KTaCl6 in C2/c | r2SCAN+rVV10 | total magnetic moment per atom 0.00 μ_B/atom
CaCu2Ga2 in I4/mmm | r2SCAN, from the optical spectrum | intraband plasma frequency 6.60 eV
RbBiTe2 in R-3m | r2SCAN+rVV10 | shear modulus μ 17 GPa | Young's modulus 42 GPa
Sr2ZnAsN in P21/m, temperature: 300 | HSE | phonon thermal conductivity in the direction of highest conductivity at 300 K from HSE06 Boltzmann transport calculations 4.67 W/(m K) | average isotopically pure lattice thermal conductivity at 300 K (BTE, HSE06) 3.45 W/(m K) | τ_4ph⁻¹/τ_tot⁻¹ for heat-carrying phonons at T = 300 K (HSE06, Boltzmann equation) 8.2 % | Λ at κ_cum/κL = 0.5 (HSE06 phonon BTE, 300 K) 23.7 nm | lattice contribution to the a-axis thermal conductivity at 300 K (HSE06 + BTE) 3.05 W/(m K) | HSE06-BTE κl ∥ b at 300 K 4.67 W/(m K)
Y3AlO6 in Pnnm | r²SCAN | shear modulus μ 93 GPa | Young's modulus 239 GPa
LaRu2P2 in I4/mmm | r²SCAN | volume 17.8 Å³ per atom
Ba3Lu4O9 in R3 | r2SCAN+rVV10, an upper bound | ferroelectric double-well depth 1.7 meV/atom | ferroelectric switching barrier 1.7 meV/atom
MgAs2O6 in P-31m | G0W0 from r2SCAN | G₀W₀ onset energy for fast impact ionization by hot electrons 14.7 eV | calculated G₀W₀ bandgap Eg entering the impact ionisation rates 6.20 eV | onset energy of fast impact ionization for holes (G0W0) 9.6 eV | G0W0 quasiparticle lifetime of electrons 15 eV above the conduction band minimum 7.82 fs
HfZrSeS5 in Pm | HSE | calculated Eg^dir 1.91 eV
Sr6MgZr(BO3)6 in R-3 | r²SCAN | density ρ 4.22 g/cm3 | decomposition energy (negative if stable) 18 meV/atom | atomisation energy per atom 6.41 eV per atom
K2HgGeSe4 in I-42m | HSEsol | ε∞ 5.49 | frequency of the lowest Γ-point optical mode 40 cm⁻¹ | maximum zone-center phonon frequency with LO-TO splitting 301 cm⁻¹
ordered CdSe0.5S0.5 in P3m1, temperature: 300, mass of: S, mass: 79.0 | Boltzmann equation in r2SCAN, with S's mass set to 79 | relative coherence contribution to the lattice thermal conductivity at 300 K (BTE, r2SCAN, one element's mass changed) 0.93 % | 4-phonon to total scattering rate ratio τ_4ph⁻¹/τ_tot⁻¹ for heat-carrying modes with one element's mass rescaled (phonon BTE, r2SCAN, 300 K) 31.0 % | mean free path Λ50 at which the normalized cumulative κ_lat reaches 0.5 (r²SCAN BTE, one element's mass modified, T = 300 K) 154.9 nm | κph,a (300 K, r2SCAN BTE, modified mass for one atomic species) 7.21 W/(m K) | κL along b at 300 K (r2SCAN, phonon BTE, modified mass for one element) 7.21 W/(m K) | r²SCAN Boltzmann transport lattice thermal conductivity κ_lat along c at 300 K with an artificial mass for one element 7.23 W/(m K)